Simulation summary

Task: estimate the DFT (r2SCAN) result for YNi2Ga5 [Immm].
Answer: R(450 nm) 54 %, R(550 nm) 57 %, R(633 nm) 57 % and R(650 nm) 57 %

Task: estimate the DFT (r2SCAN) result for MgZrP2 [R-3m].
Answer: R(450 nm) 28 %, R(550 nm) 40 %, R(633 nm) 53 % and R(650 nm) 54 %

Q: What does DFT (r2SCAN) give for SrRh6Ge3Si [P-6m2]?
A: The R(450 nm) is 49 %, the R(550 nm) is 55 %, the R(633 nm) is 55 % and the R(650 nm) is 55 %.

Q: What does DFT (r2SCAN) give for Mg2PdSi [P63/mmc]?
A: The R(450 nm) is 50 %, the R(550 nm) is 52 %, the R(633 nm) is 53 % and the R(650 nm) is 52 %.

Task: estimate the DFT (r2SCAN) result for Ni5Al3 [Cmmm].
Answer: R(450 nm) 45 %, R(550 nm) 60 %, R(633 nm) 64 % and R(650 nm) 64 %

Task: estimate the DFT (r2SCAN) result for La3CuGa10 [Pmmm].
Answer: R(450 nm) 57 %, R(550 nm) 57 %, R(633 nm) 58 % and R(650 nm) 58 %

Q: What does DFT (r2SCAN) give for Gd2Ir2Be [Immm]?
A: The R(450 nm) is 46 %, the R(550 nm) is 47 %, the R(633 nm) is 46 % and the R(650 nm) is 46 %.

Task: estimate the DFT (r2SCAN) result for Ce2ScB6C3 [P6/mmm].
Answer: R(450 nm) 44 %, R(550 nm) 54 %, R(633 nm) 54 % and R(650 nm) 54 %

Task: estimate the DFT (r2SCAN) result for MgPd5Al6 [Cmmm].
Answer: R(450 nm) 47 %, R(550 nm) 49 %, R(633 nm) 47 % and R(650 nm) 46 %

Task: estimate the r2SCAN+rVV10 result for BaPt2BiSb [P21/m].
Answer: R(450 nm) 39 %, R(550 nm) 44 %, R(633 nm) 48 % and R(650 nm) 49 %

Task: estimate the DFT (r2SCAN) result for RhIr5Ga6 [Cmmm].
Answer: R(450 nm) 47 %, R(550 nm) 46 %, R(633 nm) 48 % and R(650 nm) 48 %

Task: estimate the DFT (r2SCAN) result for La2Pd4Pt2Ge [I4/mmm].
Answer: R(450 nm) 46 %, R(550 nm) 46 %, R(633 nm) 50 % and R(650 nm) 51 %

Task: estimate the DFT (r2SCAN) result for TmAgPb [P-62m].
Answer: R(450 nm) 55 %, R(550 nm) 53 %, R(633 nm) 50 % and R(650 nm) 49 %

Q: What does DFT (r2SCAN) give for CaAuScSe3 [P21/m]?
A: The R(450 nm) is 36 %, the R(550 nm) is 33 %, the R(633 nm) is 32 % and the R(650 nm) is 32 %.

Q: What does DFT (r2SCAN) give for CaMgAgGa2 [I-4m2]?
A: The R(450 nm) is 57 %, the R(550 nm) is 59 %, the R(633 nm) is 55 % and the R(650 nm) is 55 %.

Q: What does DFT (r2SCAN) give for Ni2Ge [Pmmn]?
A: The R(450 nm) is 45 %, the R(550 nm) is 55 %, the R(633 nm) is 61 % and the R(650 nm) is 61 %.

Q: What does r2SCAN+rVV10 give for Sc2InTe4 [Cmcm]?
A: The R(450 nm) is 45 %, the R(550 nm) is 44 %, the R(633 nm) is 41 % and the R(650 nm) is 41 %.

Task: estimate the DFT (r2SCAN) result for Hf3AsP2 [P63/mmc].
Answer: R(450 nm) 35 %, R(550 nm) 52 %, R(633 nm) 59 % and R(650 nm) 61 %

Task: estimate the DFT (r2SCAN) result for Hf5CuSn3 [P63/mcm].
Answer: R(450 nm) 45 %, R(550 nm) 47 %, R(633 nm) 44 % and R(650 nm) 44 %

Q: What does DFT (r2SCAN) give for Pd6CuAg [P4/mmm]?
A: The R(450 nm) is 62 %, the R(550 nm) is 65 %, the R(633 nm) is 68 % and the R(650 nm) is 69 %.

Q: What does DFT (r2SCAN) give for Sc7Ga3N2 [Cmmm]?
A: The R(450 nm) is 49 %, the R(550 nm) is 50 %, the R(633 nm) is 51 % and the R(650 nm) is 52 %.

Task: estimate the DFT (r2SCAN) result for Pd6Cu5Se [Immm].
Answer: R(450 nm) 54 %, R(550 nm) 59 %, R(633 nm) 62 % and R(650 nm) 63 %

Q: What does DFT (r2SCAN) give for La3Hg2 [I4/mmm]?
A: The R(450 nm) is 61 %, the R(550 nm) is 66 %, the R(633 nm) is 65 % and the R(650 nm) is 64 %.

Q: What does DFT (r2SCAN) give for NbW2B4 [Immm]?
A: The R(450 nm) is 58 %, the R(550 nm) is 68 %, the R(633 nm) is 70 % and the R(650 nm) is 70 %.

Task: estimate the DFT (r2SCAN) result for Sr3Rh2Sn7 [Cmmm].
Answer: R(450 nm) 48 %, R(550 nm) 49 %, R(633 nm) 52 % and R(650 nm) 53 %

Task: estimate the DFT (r2SCAN) result for Ca5Mg6 [C2/m].
Answer: R(450 nm) 67 %, R(550 nm) 74 %, R(633 nm) 76 % and R(650 nm) 77 %

Task: estimate the DFT (r2SCAN) result for Zr4Zn3 [I4/mmm].
Answer: R(450 nm) 55 %, R(550 nm) 57 %, R(633 nm) 56 % and R(650 nm) 56 %

Q: What does DFT (r2SCAN) give for LiIrGa2 [Fm-3m]?
A: The R(450 nm) is 43 %, the R(550 nm) is 36 %, the R(633 nm) is 60 % and the R(650 nm) is 67 %.

Q: What does DFT (r2SCAN) give for SrPd2SiAs [I4mm]?
A: The R(450 nm) is 39 %, the R(550 nm) is 41 %, the R(633 nm) is 52 % and the R(650 nm) is 51 %.

Task: estimate the DFT (r2SCAN) result for Au2Zn7 [P-3m1].
Answer: R(450 nm) 73 %, R(550 nm) 74 %, R(633 nm) 74 % and R(650 nm) 74 %

Q: What does DFT (r2SCAN) give for La2Rh4BiAs3 [P-4m2]?
A: The R(450 nm) is 42 %, the R(550 nm) is 44 %, the R(633 nm) is 47 % and the R(650 nm) is 47 %.

Q: What does DFT (r2SCAN) give for Sc2Pd8As [P4/mmm]?
A: The R(450 nm) is 60 %, the R(550 nm) is 58 %, the R(633 nm) is 58 % and the R(650 nm) is 56 %.